Crystal  Space group  System  Functional  Remark  Result  experimental value
hydroxylated monoclinic ZrO₂(1̄11) facet bearing 4.5 bridging OH groups per square nanometer  -  reaction [C4H10O3P]H* + MoO2Cl2 → [C4H10O3P]MoO2Cl* + HCl at a full inhibitor layer of butylphosphonic acid (bound by BuPO3H2 + OH* → PC4H10O3* + H2O; 4.5 per nm²), 1.33 nm² supercell  r²SCAN+rVV10  an unconfirmed saddle; the reference layer relaxed to a lower form  reacting H-Cl distance at the transition state 1.44 Å; reacting Mo-O distance at the transition state 2.00 Å; reacting O-H distance at the transition state 1.38 Å; reacting Mo-Cl distance at the transition state 2.75 Å  -
clean Cu(100)  -  ordered monolayer of the carboxylic acid C5H10O2 (R-COOH → RCOO* + ½ H2, R = butyl), packing density 5.26 molecules/nm², 2 per supercell  rev-vdW-DF2  -  number of gauche bonds in the tails 0 per cell; mean number of bonds to the surface 2.5 per molecule; mean bond length from the molecule's O to the surface's Cu 2.03 Å  -
amorphous In-Ga-Zn oxide (In:Ga:Zn = 1:3:6)  -  Zn atom (neighbours O at 2.01, 2.08 and 2.11 Å; H at 1.70 Å; nearest metal Ga at 2.97 Å; 1.7 Å from the defect) at interstitial H (charge -1; as H on metal; nearest metals Zn at 1.7 Å, Zn at 1.7 Å, Zn at 2.9 Å, Ga at 3.0 Å and Zn at 3.3 Å)  HSE06 ΔSCF on r²SCAN geometries  not checked against measurements; a learned potential made the glass; usually not the lowest form at this charge; includes a lasting rearrangement of the glass; without the cell's charged background, about 0.2 eV higher per unit of positive charge  core-level Zn 2p binding-energy shift (relative to its element's mean in the defect-free film) 0.69 eV  -
gaseous CH2NH  -  -  PBE0-D3(BJ)  -  dipole moment 2.01 D; HOMO energy -7.82 eV; calculated HOMO-LUMO gap 7.21 eV; zero-point energy 105.2 kJ/mol; standard entropy at 298 K 227 J/(mol K)  -
2H-WS2 (P63/mmc) with As on 1.56% of the S sites (5.7×10²⁰ cm⁻³)  -  bulk layered crystal, periodic array of neutral dopants, at the undoped r2SCAN+rVV10 lattice, no spin-orbit coupling  HSE06 on r²SCAN+rVV10 geometries  not checked against measurements  energy of the conduction valley at 0.25 of the way from K to H relative to the band edge (undoped host) 0.119 eV; change on doping in the energy of the conduction valley at 0.25 of the way from K to H relative to the band edge 0.013 eV  -
adsorbed CH₃CCH on N/Ti-terminated TiN(100)  -  -  detailed balance with unit sticking on optB88-vdW//rev-vdW-DF2  the same calculation in rev-vdW-DF2 missed its lab check on binding energies  log10 of the desorption rate constant in s⁻¹ (200 °C) 11.4; log10 of the desorption rate constant in s⁻¹ (300 °C) 12.4; log10 of the desorption rate constant in s⁻¹ (400 °C) 13.0  -
splitting of surface-bound Si₃H₈ into adsorbed SiH₃SiH₂SiH₂ and one hydrogen adatom on the silicon-terminated (112) face of tetragonal MoSi₂ precovered with 12.1 oxygen atoms per square nanometer  -  surface cell area 1.24 nm²  harmonic transition-state theory on r²SCAN+rVV10//rev-vdW-DF2  the same calculation in rev-vdW-DF2 missed its lab check on clean surfaces' barriers; the surface itself rearranges; the layer has a lower arrangement that the search missed; may include a further rebuilding of the surface; the saddle is mainly another motion than the bond's breaking  log10 of the forward rate constant in s⁻¹ (200 °C) 5.2; log10 of the forward rate constant in s⁻¹ (300 °C) 6.4; log10 of the forward rate constant in s⁻¹ (400 °C) 7.2; log10 of the backward rate constant in s⁻¹ (300 °C, per site at unit coverages) 3.4  -
the aqueous cleavage of the Ge-Ge bond of Ge(GeH3)3-GeH3 (a cluster model of germanium) by HF2⁻  -  3 further explicit waters, etchant at 1 mol/L, direct path with no adduct  LC-ωPBE-D3(BJ)/SMD//B3LYP-D4  this method missed its lab check  Gibbs energy of the reactant complex relative to the separated reactants (25 °C) 28.5 kJ/mol; Gibbs energy of the intermediate relative to the separated reactants (with the bond broken and a new group on the center, 25 °C) 177.5 kJ/mol; Gibbs energy of the second transition state relative to the separated reactants (2 H transfers, 25 °C) 181.7 kJ/mol; Gibbs energy of the product complex relative to the separated reactants (25 °C) 52.2 kJ/mol  -
the gas-phase reaction SbH2(tBu) → SbH + isobutane  -  -  transition-state theory on PBE0-D3(BJ)  not checked against measurements; the products need a change of spin  log10 of the high-pressure rate constant in s⁻¹ (200 °C) -5.8; log10 of the high-pressure rate constant in s⁻¹ (300 °C) -2.4; log10 of the high-pressure rate constant in s⁻¹ (400 °C) 0.0  -
substrate-free HfO₂ film with a thickness of 8 cation layers, cut parallel to the (101) plane of the polar Pca21 crystal  -  polar axis: c, adsorbates: none  r²SCAN+rVV10  not checked against measurements  energy of the crystal that it was cut from relative to the bulk monoclinic (P21/c) phase 44.8 meV per cation  -
gaseous ZrCpCl⁻  -  quartet, anion of: chloro(cyclopentadienyl)zirconium  PBE0-D3(BJ)//ωB97X-D3(BJ)  the doublet is spin-contaminated, so the true gap may differ much; a ground state's spin is unsure  electronic energy of the doublet relative to the quartet 0.23 eV  -
Pca2₁ Hf₀.₅Zr₀.₅O₂ with 12.5% Y on cation sites, compensated by vacancies on 3.12% of O sites  -  fully relaxed Hf₁₄Zr₁₄Y₄O₆₂ supercell, one special quasi-random structure  r²SCAN+rVV10  -  effective coordination number of Y 6.8; mean bond length of Y 2.287 Å; effective coordination number of Hf 6.5; mean bond length of Hf 2.122 Å; effective coordination number of Zr 6.6; mean bond length of Zr 2.143 Å  -
CuI  P6₃mc  -  RPBE//rev-vdW-DF2  on a k-mesh that can miss the band edges  calculated band gap 1.75 eV  CuI (sphalerite, F-43m): band gap 3.06 eV (298 K)
reaction cyclo[CH(SiH2)CHCHCHCH]* → (Cp)* + SiH2* on Si-terminated ZrSi2(021) (axes c < a < b)  -  -  rev-vdW-DF2  this method missed its lab check  activation barrier from the adsorbed reactant 0.72 eV  -
clean W(110)  -  HfI4 adsorbed, 1.13 nm² supercell  r²SCAN+rVV10  -  change in the cell's dipole moment on adsorption (positive if its positive end points outward) 0.63 e Å; change in work function on adsorption -1.01 eV; zero-point correction to the adsorption energy 0.01 eV; harmonic entropy of adsorption (250 °C, 1 bar) -196 J/(mol K)  -
a-SiO₂ (4.1 OH/nm²)  -  bis(tert-butylimido)bis(dimethylamido)molybdenum adsorbed on a full inhibitor layer of butylphosphonic acid (bound by BuPO3H2 + OH* → PC4H10O3* + H2O; 3.4 per nm²), less one molecule per cell,, 1.45 nm² supercell  transition-state theory on r²SCAN+rVV10  not checked against measurements; one patch of a glass that a learned potential made; the slab has a lower form; with estimated vibrations  Arrhenius activation energy of molecular desorption (250 °C) 0.89 eV; log10 of the prefactor of molecular desorption in s⁻¹ (250 °C) 19.7; log10 of the rate constant of molecular desorption in s⁻¹ (150 °C) 9.1; log10 of the rate constant of molecular desorption in s⁻¹ (250 °C) 11.1; log10 of the rate constant of molecular desorption in s⁻¹ (350 °C) 12.5  -
an α-In2Se3-type monolayer of Ga2Se3  -  at -4% biaxial strain, uniform polarization reversal at fixed lattice  PBEsol  not checked against measurements; the gap closes away from the polar form, so it's sensitive to the k-mesh  switching barrier 44.50 meV per 5-atom cell  -
a shorted capacitor of polar (Pca21) Hf0.5Zr0.5O2 (001) between W(110) electrodes  -  8 cation planes thick, ordered alloy, bcc W strained to fit the film, abrupt single-domain model, polarization counted from cubic fluorite, with 1/2 O removed and 1/2 F added for each outermost cation at its top interface, polarized away from the top interface, at the interface that the polarization points away from  r²SCAN+rVV10  not checked against measurements  distance from the film's outermost cations to the electrode's first plane 3.00 Å; buckling of the electrode's first plane 0.32 Å; Bader charge of the nearer half of the electrode 1.63 e/nm²; mean Bader charge of the film's outermost F -0.78 e; mean Bader charge of the film's outermost O -1.28 e; greatest height of the film's F beyond its outermost cations 1.46 Å  -
Cl/Si(001)-(2×1)  -  neutral S atom on Si's site, 2.36 nm² surface cell  rev-vdW-DF2//r²SCAN+rVV10  r2SCAN+rVV10 missed its lab check; the dopant has lost some of that site's bonds  segregation energy from the ninth atomic layer to the second atomic layer (negative if favourable) -0.19 eV  -
clean Ru(0001)  -  reaction AlMe3 → C3H8Al* + H* (by C-H scission; AlMe3 = trimethylaluminium) at a full inhibitor layer of aniline (bound by aniline → C6H6N* + ½ H2; 1.9 per nm²), 1.57 nm² supercell  optB88-vdW//r²SCAN+rVV10  not checked against measurements; an unconfirmed saddle; other bonds change too  transition-state energy (relative to the separated reactants) -0.84 eV; activation barrier (from the adsorbed state) 0.63 eV; shift of the transition-state energy by the inhibitor (inhibited less uninhibited surface, each at its best site) 0.26 eV  -
gaseous ZrF2(OH)2  -  name: difluorodihydroxozirconium  CCSD(T)//ωB97X-D3(BJ)  not checked against measurements  vertical ionization energy 12.31 eV; adiabatic ionization energy 11.36 eV  -
β-Si₃N₄(0001) with mixed OH/NH termination (6.0 and 6.0 groups per nm², respectively)  -  reaction BuSH → SBu* + H* (by S-H scission, opening one of the surface's Si-N bonds; BuSH = butanethiol), 1.50 nm² supercell  r²SCAN+rVV10  not checked against measurements; the slab has a lower form  reaction energy (from the separated reactants to the adsorbed products) 1.03 eV  -
interstitial O in amorphous Ga-Zn-O with an Ga/Zn atomic ratio of 5/1  -  at a site where it rests at charge 0 as a peroxide ion, with O bonded to Ga at 1.89 Å, and O bonded to Ga at 1.93 Å, Ga at 1.96 Å  HSE06 (relaxed in HSE06)  a learned potential made the glass; not checked against measurements, and a related check on crystals missed; one site in one model  effective correlation energy U -1.14 eV  -
Pd4S  P-421c  r2SCAN structure  r²SCAN  -  mean Fermi velocity 3.05 ×10⁵ m/s  -